r²SCAN gives Nb5N4 (space group I4/m, No. 87) a mass density of 8.28 g/cm³, a ΔE vs. competing phases of 115 meV per atom, a crystal binding energy relative to isolated atoms of 6.83 eV/atom and a DOS at E_F of 0.47 per eV per atom. r²SCAN predicts that RbAg2PO4 (space group I-42m) has a mass density of 5.50 g/cm³, a ΔE vs. competing phases of -6 meV per atom and a crystal binding energy relative to isolated atoms of 4.27 eV/atom. r²SCAN predicts that CuY2Ge4O12 (space group P-1, No. 2) has a mass density of 4.79 g/cm³, a ΔE vs. competing phases of 25 meV per atom and a crystal binding energy relative to isolated atoms of 5.53 eV/atom. r²SCAN+rVV10 predicts that InBi2Te4 (space group R-3m, No. 166) has a mass density of 7.43 g/cm³, a ΔE vs. competing phases of 35 meV per atom, a crystal binding energy relative to isolated atoms of 2.82 eV/atom and a DOS at E_F of 0.51 per eV per atom. r²SCAN predicts that SnCu2Se2S (space group Cmc2_1, No. 36) has a mass density of 5.44 g/cm³, a ΔE vs. competing phases of 41 meV per atom and a crystal binding energy relative to isolated atoms of 3.52 eV/atom. r²SCAN+rVV10 predicts that Pd2ScBa (space group Pmmn, No. 59) has a mass density of 6.30 g/cm³, a ΔE vs. competing phases of 122 meV per atom, a crystal binding energy relative to isolated atoms of 4.44 eV/atom and a DOS at E_F of 0.56 per eV per atom. r²SCAN+U predicts that SnNiLiO4 (space group Imma, No. 74) has a mass density of 5.36 g/cm³ and a ΔE vs. competing phases of 40 meV per atom. r²SCAN predicts that Al3Hf3C5 (space group P6_3/mmc, No. 194) has a mass density of 8.60 g/cm³, a ΔE vs. competing phases of -4 meV per atom, a crystal binding energy relative to isolated atoms of 6.89 eV/atom and a DOS at E_F of 0.07 per eV per atom. r²SCAN+rVV10 predicts that NpNa2Se3 (space group C2/m, No. 12) has a mass density of 5.61 g/cm³, a ΔE vs. competing phases of -70 meV per atom and a crystal binding energy relative to isolated atoms of 4.11 eV/atom. r²SCAN gives MgP2O6 (space group C2/c, No. 15) a mass density of 2.98 g/cm³, a ΔE vs. competing phases of -41 meV per atom and a crystal binding energy relative to isolated atoms of 5.43 eV/atom. When MgP2O6 (amorphous) is measured, the density is 2.43 g/cm³ (melt-quenched glass). r²SCAN+rVV10 gives C15 HfW2 (space group Fd-3m) a mass density of 16.75 g/cm³, a ΔE vs. competing phases of -157 meV per atom, a crystal binding energy relative to isolated atoms of 7.98 eV/atom and a DOS at E_F of 0.36 per eV per atom. Experiment gives HfW2 (Fd-3m) a density of 17.03 g/cm³ (Cu2Mg type). r²SCAN gives YBiO4 (space group P2/c) a mass density of 7.61 g/cm³, a ΔE vs. competing phases of -7 meV per atom and a crystal binding energy relative to isolated atoms of 5.14 eV/atom. r²SCAN predicts that Pr2CaSi2 (space group P4/mbm, No. 127) has a mass density of 4.71 g/cm³, a ΔE vs. competing phases of -40 meV per atom and a DOS at E_F of 0.37 per eV per atom. r²SCAN+U gives V2CdCeO8 (space group I-4m2, No. 119) a mass density of 4.94 g/cm³ and a ΔE vs. competing phases of -9 meV per atom. HSEsol predicts that TiTbO3F (space group C2/m, No. 12) has a mass density of 5.67 g/cm³ and a ΔE vs. competing phases of 43 meV per atom. r²SCAN predicts that Sc4HgS2 (space group Cmcm) has a mass density of 5.22 g/cm³, a ΔE vs. competing phases of 2 meV per atom, a crystal binding energy relative to isolated atoms of 4.62 eV/atom and a DOS at E_F of 0.63 per eV per atom. r²SCAN+U+rVV10 gives VB2O4 (space group C2/c, No. 15) a mass density of 4.07 g/cm³ and a ΔE vs. competing phases of -33 meV per atom. r²SCAN predicts that AgCd2GaS4 (space group Pmn21) has a mass density of 4.70 g/cm³, a ΔE vs. competing phases of -1 meV per atom and a crystal binding energy relative to isolated atoms of 3.17 eV/atom. Measurements on it find a density of 4.7557 g/cm³ (orthorhombic, X-ray density). r²SCAN gives Sr3Hf2O7 (space group Ccce) a mass density of 6.96 g/cm³, a ΔE vs. competing phases of 11 meV per atom and a crystal binding energy relative to isolated atoms of 6.69 eV/atom. r²SCAN+rVV10 gives SbAsSe3 (space group Pnma) a mass density of 5.58 g/cm³, a ΔE vs. competing phases of 14 meV per atom and a crystal binding energy relative to isolated atoms of 2.99 eV/atom. r²SCAN gives Be5Te3Se2 (space group I-4m2, No. 119) a mass density of 4.75 g/cm³, a ΔE vs. competing phases of 34 meV per atom and a crystal binding energy relative to isolated atoms of 3.71 eV/atom. r²SCAN gives Ba3Sc2O6 (space group I4/mmm) a mass density of 5.38 g/cm³, a ΔE vs. competing phases of -11 meV per atom and a crystal binding energy relative to isolated atoms of 6.16 eV/atom. r²SCAN+rVV10 gives Cu2Sb (space group P4/nmm) a mass density of 8.66 g/cm³, a crystal binding energy relative to isolated atoms of 3.66 eV/atom and a DOS at E_F of 0.264 per eV per atom. Measurements on it find a density of 8.42 g/cm³ (cuprostibite, calculated from cell, natural mineral, X-ray). r²SCAN+rVV10 predicts that HgAg2SiSe4 (space group Pc, No. 7) has a mass density of 6.24 g/cm³, a ΔE vs. competing phases of 14 meV per atom and a crystal binding energy relative to isolated atoms of 3.14 eV/atom.